DFT results

Compound  Case  Theory  Result
gas-phase protonolysis TS for WCl2I3 + HI → WClI4 + HCl  reaction path with spin multiplicity 2  ωB97X-D3(BJ)  imaginary frequency ν‡ (absolute value) 608 cm⁻¹; Hirshfeld fragment charge (first reactant) -0.07 e; excess of spin-up over spin-down electrons on the first reactant's atoms 0.98
transition state for the gas-phase silylation reaction IrCl3 + SiHCl3 → Ir(SiCl3)Cl2 + HCl  on the triplet surface  ωB97X-D3(BJ)  imaginary frequency ν‡ (absolute value) 691 cm⁻¹; bond length d_Ir–H of the additional bond between the two reacting species 1.62 Å; order of the additional iridium-hydrogen bond between the two reacting species from Mayer analysis 0.55; Hirshfeld fragment charge (first reactant) -0.11 e; excess of spin-up over spin-down electrons on the first reactant's atoms 1.96